With DFT-PBEsol, we obtain for W2ZrTiN4 (P3m1) a lowest ω_opt(Γ) (< 0 if imaginary) of 64.98 cm^-1, a phonon-limited basal-plane resistivity at 300 K of 42.16 uOhm cm, a phonon-limited electrical resistivity ρc at 300 K of 212.0 uOhm cm, an electron-phonon mass enhancement parameter λ of 0.811 and an electronic mean free path at T = 300 K of 2.569 nm.
With DFT-r2SCAN, we obtain for WPtNi2 (I-4m2) a lowest ω_opt(Γ) (< 0 if imaginary) of 142.5 cm^-1.
Calculations on Ti₂V₃Pd (No. 166) with DFT-HSE06 yield a lowest ω_opt(Γ) (< 0 if imaginary) of 155.2 cm^-1.
Calculations on Ti₂HgCl₄ (No. 12) (at 2 GPa) with DFT (LDA) yield a lowest ω_opt(Γ) (< 0 if imaginary) of 23.57 cm^-1.
Calculations on β-tungsten trioxide (No. 60) (-0.5% uniaxial strain along [100]) with CHGNet 0.3.0 (machine-learned potential) yield a lowest ω_opt(Γ) (< 0 if imaginary) of 29.10 cm^-1.
Calculations on alpha-tin monosulfide (No. 62) (-1.5% uniaxial strain along [010]) with PET-MAD-S 1.6 (machine-learned potential) yield a lowest ω_opt(Γ) (< 0 if imaginary) of 33.62 cm^-1.
Calculations on V2MoO8 (Cmm2) (-0.75% uniaxial strain along [010]) with DFT-r2SCAN yield a lowest ω_opt(Γ) (< 0 if imaginary) of -153.8 cm^-1, a mean high-frequency relative permittivity of 5.582 and a long-wavelength refractive index n∞ averaged over polarisation directions of 2.363.
With DFT-HSE06, we obtain for GaAl3P3Sb (Cm) (-3% uniaxial strain along [010]) a lowest ω_opt(Γ) (< 0 if imaginary) of 63.10 cm^-1.
Experimentally, MgF2 (P42/mnm) at ambient pressure has a thermal conductivity of 14.6 W/(m K) (Kodak Irtran 1). With DFT-PBEsol, we obtain for magnesium fluoride (No. 205) (at 2 GPa) a lowest ω_opt(Γ) (< 0 if imaginary) of 116.5 cm^-1, a mean phonon thermal conductivity κph at a temperature of 300 K of 9.812 W/mK and an isotopically pure lattice thermal conductivity κ_pure at 300 K, averaged over x, y and z of 9.901 W/mK.
Calculations on CuPt₄ (No. 87) (-1.6% biaxial strain in the (001) plane) with DFT-HSE06 yield a lowest ω_opt(Γ) (< 0 if imaginary) of 100.4 cm^-1.
With MACE-MPA-0 (machine-learned potential), we obtain for CaAuZn₂Si (No. 107) a lowest ω_opt(Γ) (< 0 if imaginary) of 76.53 cm^-1.
With DFT-r2SCAN, we obtain for Be2HgZnSe4 (Cm) a lowest ω_opt(Γ) (< 0 if imaginary) of 28.52 cm^-1, a mean high-frequency relative permittivity of 6.848 and a long-wavelength refractive index n∞ averaged over polarisation directions of 2.617.
With DFT-r2SCAN, we obtain for Nb₂Pt (No. 140) (at 3 GPa) a lowest ω_opt(Γ) (< 0 if imaginary) of 89.44 cm^-1.
Calculations on MgRh5 (R32) (+2.4% biaxial strain in the (0001) plane, other dimensions held) with DFT-r2SCAN yield a lowest ω_opt(Γ) (< 0 if imaginary) of 70.53 cm^-1.
Calculations on Cs₂NaInH₆ (No. 225) with DFT-r2SCAN yield a lowest ω_opt(Γ) (< 0 if imaginary) of 74.42 cm^-1, a mean high-frequency relative permittivity of 3.618, a long-wavelength refractive index n∞ averaged over polarisation directions of 1.902 and a signed birefringence (nε − nω) of 0.000.
Calculations on CaHfNb₂B₈ (No. 71) with DFT-r2SCAN yield a lowest ω_opt(Γ) (< 0 if imaginary) of 138.4 cm^-1.